Simulation summary

| Formula | Case | Theory | Remark | ¹¹⁵In NQCC (C_Q) [MHz] |
|---|---|---|---|---|
| InGaZnO4 (amorphous, quench rate = 3 K/ps) | In atom (bonded to 5 O at 2.10 to 2.35 Å), quenched, defect-free, sample ID 7 | HSE06 on r2SCAN geometries | such values missed their lab check, which had only other elements; a learned potential made the glass; the sign means little, as η is near 1 | 169 |